We ran DFT-r2SCAN on Si incorporated on the Al sublattice in AlLaNi (space group P2_1/c) (1-in-8 replacement) and found that its DOS within ~0.4 eV of EF is 0.546 states/eV per atom.